Calculations on SiO2 [I4_1/amd, tetragonal] with DFT (PBEsol) yield an E − E_rutile of 65.96 meV/atom.